Computed values

When the dissociation of adsorbed SiCl3N(CH3)2 into adsorbed N(CH3)2 and SiCl3 on Ni/Si-terminated NiSi(010) (lattice parameters b < a < c) is calculated with harmonic transition-state theory on RPBE//rev-vdW-DF2 (remark: a lower path, on which other bonds change too, may exist; only an estimate, as no saddle converged), the log10 of the backward rate constant in s⁻¹ (300 °C, per site at unit coverages) is 0.5 and the log10 of the reaction probability per collision from the gas (300 °C) is -16.7. When the reaction SiI2N(CH3)2* → SiIN(CH3)2* + I* on Si/Ti-terminated C54-TiSi2(131) (axes a < b < c) is calculated with harmonic transition-state theory on rev-vdW-DF2 (remark: this method missed its lab check on barriers; a bond is so stretched that an adsorbate may be little more than its pieces; no saddle was found on the path), the log10 of the backward rate constant in s⁻¹ (300 °C, per site at unit coverages) is 1.6. When the conversion of adsorbed NiCl2 and adsorbed aluminum into adsorbed AlCl and adsorbed NiCl on Ni(111) is calculated with harmonic transition-state theory on rev-vdW-DF2 (remark: this method missed its lab check on barriers; the saddle is only one stage's, and another may be higher; DFT didn't follow the whole path), the log10 of the backward rate constant in s⁻¹ (300 °C, per site at unit coverages) is 9.2. When H2O* → OH* + H* on Ir(111) precovered with 1.9 hfac nm⁻² (1.61 nm² cell, hfac: hexafluoroacetylacetonate) is calculated with harmonic transition-state theory on RPBE//rev-vdW-DF2 (remark: the layer rearranges into a higher form than its reference, and a lower one may exist), the log10 of the backward rate constant in s⁻¹ (300 °C, per site at unit coverages) is 8.4. We ran harmonic transition-state theory on r²SCAN+rVV10//rev-vdW-DF2 on the loss of one H atom from adsorbed SiH2 to the Rh(100) surface, leaving SiH* and H* (remark: the same calculation in rev-vdW-DF2 missed its lab check on barriers; no saddle, as the path falls straight to the products; a reactant or product has no intact minimum) and found that its log10 of the backward rate constant in s⁻¹ (300 °C, per site at unit coverages) is -3.2. We ran harmonic transition-state theory on RPBE//rev-vdW-DF2 on the reaction Mo(CH2CHCH2)Cp(CO)2* → Mo(CH2CHCH2)Cp(CO)* + CO* on Mo(111) (remark: an adsorbate's ring lies on the surface, and has nearly left its metal) and found that its log10 of the backward rate constant in s⁻¹ (300 °C, per site at unit coverages) is 3.6. We ran harmonic transition-state theory on rev-vdW-DF2 on the reaction RhCp(CO)2* → Rh(cyclo[CCHCHCHCH])(CO)2* + H* on Si-terminated MnP-type RhSi(011) (axes b < a < c) (remark: this method missed its lab check on barriers; an adsorbate's ring lies on the surface, and has nearly left its metal) and found that its log10 of the backward rate constant in s⁻¹ (300 °C, per site at unit coverages) is -2.9. When the reaction Ru(chd)(CO)3* → Ru(cyclo[CH2CHCHCHCHCH])(CO)3* + H* on Ru(10-11) (chd: 1,3-cyclohexadiene) is calculated with harmonic transition-state theory on RPBE//rev-vdW-DF2 (remark: an adsorbate's ring lies on the surface, and has nearly left its metal), the log10 of the backward rate constant in s⁻¹ (300 °C, per site at unit coverages) is 2.9. We ran harmonic transition-state theory on optB88-vdW//rev-vdW-DF2 on the reaction Co(EtCp)2* + O* → Co(cyclo[C(CHCH3)CHCHCHCH])(EtCp)* + OH* on Co(0001) (remark: the same calculation in rev-vdW-DF2 missed its lab check on barriers; an adsorbate's ring lies on the surface, and has nearly left its metal; no saddle, and the path may rise further) and found that its log10 of the backward rate constant in s⁻¹ (300 °C, per site at unit coverages) is 0.2. We ran harmonic transition-state theory on RPBE//rev-vdW-DF2 on the reaction CH3CH2CH3* → CH3CHCH3* + H* on W(110) and found that its log10 of the backward rate constant in s⁻¹ (300 °C, per site at unit coverages) is 5.9 and its log10 of the reaction probability per collision from the gas (300 °C) is -11.6. We ran harmonic transition-state theory on RPBE//rev-vdW-DF2 on the elementary step SiCl3OCH3* → SiCl2OCH3* + Cl* on the Si-terminated ZrSi2(021) surface, axes c < a < b (remark: the saddle is mainly another motion than the bond's breaking) and found that its log10 of the backward rate constant in s⁻¹ (300 °C, per site at unit coverages) is -4.7 and its log10 of the reaction probability per collision from the gas (300 °C) is -14.3. We ran harmonic transition-state theory on r²SCAN+rVV10//rev-vdW-DF2 on the reaction SiH4* + F* → SiH3* + HF* on Si-terminated IrSi(011) (axes b < a < c) precovered with 5.1 F per nm² (supercell area of 1.57 nm²) (remark: the same calculation in rev-vdW-DF2 missed its lab check on clean surfaces' barriers; the barrier may be too high, as the path starts above the reactants' lowest state; DFT didn't follow the whole path) and found that its log10 of the backward rate constant in s⁻¹ (300 °C, per site at unit coverages) is -6.9. When *SiCl3OH → *SiCl2OH + *Cl on Mo5Si3(110) (Si-terminated) is calculated with harmonic transition-state theory on RPBE//rev-vdW-DF2, the log10 of the backward rate constant in s⁻¹ (300 °C, per site at unit coverages) is -2.9 and the log10 of the reaction probability per collision from the gas (300 °C) is -14.0. We ran harmonic transition-state theory on optB88-vdW//rev-vdW-DF2 on the reaction Al(CH3)3* → Al(CH3)2* + CH3* on Al-terminated θ-CuAl2(001) precovered with 3.8 (Cp) per nm² (supercell area of 1.83 nm²) (remark: the same calculation in rev-vdW-DF2 missed its lab check on clean surfaces' barriers; the surface itself rearranges; an adsorbed state may be short-lived; the barrier may be far too high, as the path may not begin at the reactant's lowest pose; the layer rearranges into a higher form than its reference, and a lower one may exist; the search may have missed a lower arrangement of the layer) and found that its log10 of the backward rate constant in s⁻¹ (300 °C, per site at unit coverages) is 8.6. When the reaction Al(CH3CH(CH2)CH3)3Cl* + TiCpCl2* → Al(CH3CH(CH2)CH3)2Cl* + Ti(CH3CH(CH2)CH3)CpCl2* on Al-terminated Al3Ti(110) is calculated with harmonic transition-state theory on rev-vdW-DF2 (remark: this method missed its lab check on barriers; an adsorbate's ring lies on the surface, and has nearly left its metal; further bonds break past the saddle), the log10 of the backward rate constant in s⁻¹ (300 °C, per site at unit coverages) is -0.5. When the reaction H2O* + O* → 2 OH* on Al/Rh-terminated RhAl(110) precovered with 6.9 Al(CH3) per nm² (supercell area of 1.01 nm²) is calculated with harmonic transition-state theory on rev-vdW-DF2 (remark: this method missed its lab check on clean surfaces' barriers; the surface itself rearranges; the layer rearranges into a higher form than its reference, and a lower one may exist; an adsorbed state may be short-lived), the log10 of the backward rate constant in s⁻¹ (300 °C, per site at unit coverages) is 2.2. When the reaction CH3* → CH2* + H* on Si-terminated PtSi(011) (axes b < a < c) precovered with 15.8 Si per nm² (1.58 nm² cell) is calculated with harmonic transition-state theory on r²SCAN+rVV10//rev-vdW-DF2 (remark: the same calculation in rev-vdW-DF2 missed its lab check on clean surfaces' barriers; the surface itself rearranges; the layer rearranges into a lower form than its reference; an adsorbed state may be short-lived; the barrier may be too high, as the path starts above the reactants' lowest state; the search may have missed a lower arrangement of the layer), the log10 of the backward rate constant in s⁻¹ (300 °C, per site at unit coverages) is -5.5. When the RuF5* + AlCl3* → AlCl3F* + RuF4* step on the (110) surface of RuAl with mixed Al/Ru termination is calculated with harmonic transition-state theory on r²SCAN+rVV10//rev-vdW-DF2 (remark: the same calculation in rev-vdW-DF2 missed its lab check on barriers; the energy of spin polarization is rev-vdW-DF2's; the path may rise further; only an estimate, as no saddle converged; the slab's lower magnetic state isn't used; further bonds break past the saddle), the log10 of the backward rate constant in s⁻¹ (300 °C, per site at unit coverages) is 3.2. We ran harmonic transition-state theory on optB88-vdW//rev-vdW-DF2 on the reaction Hf(CH3O)(MeCp)2(NH)* → Hf(MeCp)2(NH)* + CH3O* on Hf/N-terminated HfN(100) (remark: the same calculation in rev-vdW-DF2 missed its lab check on barriers; an adsorbate's ring lies on the surface, and has nearly left its metal; the barrier may be too low, as DFT didn't follow the whole path) and found that its log10 of the backward rate constant in s⁻¹ (300 °C, per site at unit coverages) is -2.8. When ring ligand loss from adsorbed Ni(cyclo[CCHCHCHCH])(NO) to give Ni(NO)* and cyclo[CCHCHCHCH]* on the Al termination of NiAl(100) is calculated with harmonic transition-state theory on RPBE//rev-vdW-DF2 (remark: a lower path, on which other bonds change too, may exist), the log10 of the backward rate constant in s⁻¹ (300 °C, per site at unit coverages) is 3.0. We ran harmonic transition-state theory on optB88-vdW//rev-vdW-DF2 on the reaction TaCp2N* → TaCp2* + N* on N-terminated ε-TaN(10-11) (remark: the same calculation in rev-vdW-DF2 missed its lab check on barriers; the saddle has no imaginary mode on a rigid slab; the barrier may be far too high, as the path may not begin at the reactant's lowest pose) and found that its log10 of the backward rate constant in s⁻¹ (300 °C, per site at unit coverages) is 0.8. We ran harmonic transition-state theory on optB88-vdW//rev-vdW-DF2 on the reaction Mo(CO)5* → Mo(CO)4* + CO* on Mo/N-terminated β-Mo2N(001) (remark: the same calculation in rev-vdW-DF2 missed its lab check on barriers; a bond is so stretched that an adsorbate may be little more than its pieces; a ligand is bound by another atom than usual; only an estimate, as no saddle converged) and found that its log10 of the backward rate constant in s⁻¹ (300 °C, per site at unit coverages) is 11.9. When the reaction SiH4* → SiH3* + H* on Si-terminated CoSi2(111) precovered with 6.3 CH2CHCH2 per nm² (supercell area of 1.12 nm²) is calculated with harmonic transition-state theory on rev-vdW-DF2 (remark: this method missed its lab check on clean surfaces' barriers; the surface itself rearranges; the layer rearranges into a higher form than its reference, and a lower one may exist; the barrier may be too high, as the path starts above the reactants' lowest state; the search may have missed a lower arrangement of the layer; the barrier may be too low, as DFT didn't follow the whole path), the log10 of the backward rate constant in s⁻¹ (300 °C, per site at unit coverages) is -2.4. We ran harmonic transition-state theory on optB88-vdW//rev-vdW-DF2 on the conversion of adsorbed N2H4 and adsorbed fluorine into adsorbed NH2NH and adsorbed HF on Pt(111) (remark: the same calculation in rev-vdW-DF2 missed its lab check on barriers) and found that its log10 of the backward rate constant in s⁻¹ (300 °C, per site at unit coverages) is 8.2.